Computed values

At the LDA+SOC level, Th2P2Se [P-3m1, no. 164] shows a G_VRH of 28.04 GPa, a VRH-averaged elastic modulus E of 76.49 GPa, a C11 of 131.7 GPa, a C12 of 78.43 GPa, a C13 of 84.27 GPa and a C33 of 97.55 GPa.
According to r2SCAN, CsFr3Br4Cl4 [Amm2, no. 38] has a G_VRH of 4.65 GPa, a VRH-averaged elastic modulus E of 11.94 GPa, a maximum zone-centre vibrational frequency of the computational cell of 235.7 cm^-1, an excess enthalpy over a mechanical mixture of C2/m FrBrCl and C2/m CsBrCl of 0.605 meV atom⁻¹, a VRH Poisson's ratio of 0.283 and a polycrystalline longitudinal elastic wave velocity vl of 1.956 km/s.